Computed values

With MACE-MPA-0 (machine-learned potential), we obtain for W3As5Br (Cm) (well-separated dopants) a pair interaction energy E_int (negative values indicate attraction) of -0.208 eV.
With r²SCAN, we obtain for Y2RhSn(100) (P2_1/m) (11.6 Å thick layer) a mean NN distance of 2.788 Å, a film thickness measured between the outermost atomic centers of 10.30 Å and a shortest interatomic distance of 2.732 Å.
With HSEsol, we obtain for Ra2Sn(111) (Fm-3m) (9.8 Å thick layer) a computed band-gap energy of 0.2 eV.
With PET-OMat-S (machine-learned potential), we obtain for neutral Ni on the Ga site in Sc2NiGa (P4/mmm) (32 atoms per supercell, pure elements as reference) a defect formation energy of 0.4 eV.